compound, symmetry, method, isotropic shear modulus μ (Hill approximation) [GPa], isotropic Young's modulus in the Voigt–Reuss–Hill (VRH) scheme [GPa], elastic stiffness constant C11 [GPa], elastic stiffness constant C12 [GPa], elastic stiffness constant C13 [GPa], elastic stiffness constant C33 [GPa]
InMg7, P-6m2, MACE-MPA-0 (machine-learned potential), 17.23, 44.74, 59.35, 26.48, 23.52, 67.03